Calculated properties

1. orthorhombic La2AlGe6 [#38], no spin: DFT (r2SCAN) heat of formation -0.39 eV per atom
2. Sr4As2O (001) [I4/mmm]/Ge (111) [Fd-3m]: r2SCAN+rVV10 work of separation W_sep 1.04 J m-2, shortest interatomic distance across the interface 2.67 angstrom, interface dipole potential -1.96 eV
3. monoclinic YSc3O6 [#11]: DFT (r2SCAN) adhesion work on the Ag(001) surface (r2SCAN meta-GGA) 0.52 J m-2, interface energy γ_int with the (001) face of silver from r²SCAN 1.68 J m-2, wetting ratio with the silver (001) surface calculated using the r²SCAN meta-GGA 0.26
4. a-Sr0.5Ta0.5O1.5N0.17 on a 4H-SiC substrate: DFT (r2SCAN) (remark: a learned potential made the glass) density of the insulating layer 5.81 g cm⁻³, electronic dielectric constant of the gate insulator 3.41
5. Cmcm YGe3(010) on R-3m RbHoSe2(10-14), fit 2: r2SCAN+rVV10 (remark: this method failed a lab check: work of separation) work of separation W_sep 0.769 J m-2
6. HfSe3/InSe van der Waals heterostructure: r2SCAN+rVV10 with HSE06 band edges electron barrier from InSe into HfSe3 -0.553 eV
7. MoSe2 (0001) [P63/mmc] on a BN (0001) [P63/mmc] substrate: r2SCAN+rVV10 with HSE06 band edges hole barrier from MoSe2 into BN 1.43 eV, electron barrier from BN into MoSe2 -2.69 eV
8. Mg2Ge (111) [Fm-3m]/Sb2S3 (100) [Pnma]: r2SCAN+rVV10 work of separation W_sep 0.498 J m-2, shortest interatomic distance across the interface 2.47 angstrom, interface dipole potential -0.914 eV
9. Al (111) [Fm-3m]/SrGeO3 (10-1) [C2/c]: r2SCAN+rVV10 shortest interatomic distance across the interface 1.82 angstrom, interface dipole potential 0.846 eV
10. CaSe (100) [Fm-3m] on a La4O4Se3 (100) [Amm2] substrate: r2SCAN+rVV10 with HSE06 band edges hole barrier from CaSe into La4O4Se3 0.316 eV, electron barrier from La4O4Se3 into CaSe 0.933 eV
11. RuAs2 (001) [Pnnm]/Cs2O (0001) [R-3m]: r2SCAN+rVV10 work of separation W_sep 0.513 J m-2, shortest interatomic distance across the interface 3.49 angstrom, interface dipole potential 2.90 eV
12. R-3 TiNb3O6(10-11) on Fd-3m La2Zr2O7(110): r2SCAN+rVV10 work of separation W_sep 1.13 J m-2, shortest interatomic distance across the interface 1.87 angstrom, interface dipole potential 0.884 eV
13. ZnAl2S4 (110) [Fd-3m] on a CdS (110) [F-43m] substrate: r2SCAN+rVV10 with HSE06 band edges hole barrier from ZnAl2S4 into CdS -0.377 eV, electron barrier from CdS into ZnAl2S4 0.926 eV
14. Li3NbO4 (110) [I-43m] on an InGaAs2 (100) [P-4m2] [zincblende (110)] substrate: r2SCAN+rVV10 with HSE06 band edges hole barrier from Li3NbO4 into InGaAs2 -3.35 eV, electron barrier from InGaAs2 into Li3NbO4 1.57 eV
15. Ir (110) [Fm-3m]/Mg2Si (110) [Fm-3m], lattice match 2: r2SCAN+rVV10 shortest interatomic distance across the interface 2.26 angstrom, interface dipole potential 1.00 eV
16. PtCoO2 (01-12) [R-3m]/Y3Al5O12 (110) [Ia-3d]: r2SCAN+rVV10 shortest interatomic distance across the interface 1.88 angstrom
17. LaAlO3 (11-20) [R-3c]/TiNiSn (110) [F-43m]: r2SCAN+rVV10 work of separation W_sep 1.74 J m-2, shortest interatomic distance across the interface 1.92 angstrom, interface dipole potential -0.987 eV
18. orthorhombic BaSnS3 [#62]: r2SCAN+rVV10 heat of formation -1.37 eV per atom
19. MnTe (0001) [P63/mmc]/SiGe (110) [F-43m]: r2SCAN+rVV10 work of separation W_sep 1.26 J m-2, shortest interatomic distance across the interface 2.53 angstrom, interface dipole potential 0.336 eV
20. Fm-3m Cu(100) on P-421m BaS3(100), fit 3: r2SCAN+rVV10 (remark: this method failed a lab check: work of separation) work of separation W_sep 1.90 J m-2
21. P213 ZrOS(110) on F-43m BAs(110): r2SCAN+rVV10 with HSE06 band edges hole barrier from ZrOS into BAs -2.44 eV, electron barrier from BAs into ZrOS -0.710 eV
22. P63/mmc Tc(10-10) on P21/c HfO2(11-1): r2SCAN+rVV10 (remark: this method failed a lab check: work of separation) work of separation W_sep 1.74 J m-2
23. In0.125Ga0.875P/Al0.8125Ga0.1875As0.125P0.875 on AlP(001): HSE06 + SOC electron barrier from In0.125Ga0.875P into Al0.8125Ga0.1875As0.125P0.875 -0.440 eV, hole barrier from In0.125Ga0.875P into Al0.8125Ga0.1875As0.125P0.875 0.416 eV, computed energy gap of In0.125Ga0.875P 2.16 eV, computed energy gap of Al0.8125Ga0.1875As0.125P0.875 2.14 eV
24. Si/Si0.125Ge0.875 on Si0.125Ge0.875(001): HSE06 + SOC electron barrier from Si into Si0.125Ge0.875 0.772 eV, hole barrier from Si into Si0.125Ge0.875 -0.461 eV, computed energy gap of Si 0.548 eV, computed energy gap of Si0.125Ge0.875 0.859 eV